Computed values

Within HISS, Cr on B's site in BN (F-43m) (net spin 4 μB at charge -1 and 5 μB at charge -2) (remark: such barriers missed their lab check, and real ones can be far lower) is found to have a classical capture barrier from the configuration-coordinate curves (electron capture at charge -1) of 0.02 eV and a Marcus capture barrier (electron capture at charge -1) of 0.02 eV. TaBr<sub>5</sub>* → TaBr<sub>4</sub>* + Br* on H-precovered, Al-terminated Al<sub>3</sub>Ta(110) (17.2 H/nm²) (A = 1.4 nm²) was studied in harmonic transition-state theory on optB88-vdW//rev-vdW-DF2 (remark: the same calculation in rev-vdW-DF2 missed its lab check on clean surfaces' barriers; the surface itself rearranges; the layer rearranges into a higher form than its reference, and a lower one may exist; it may split as it lands; the saddle has no imaginary mode on a rigid slab; the search may have missed a lower arrangement of the layer; may include a further rebuilding of the surface; the saddle is mainly another motion than the bond's breaking; may be too fast, as any rise to the separated fragments isn't counted), where its log10 of the forward rate constant in s⁻¹ (200 °C) equals 9.0, its log10 of the forward rate constant in s⁻¹ (300 °C) equals 9.6 and its log10 of the forward rate constant in s⁻¹ (400 °C) equals 10.0.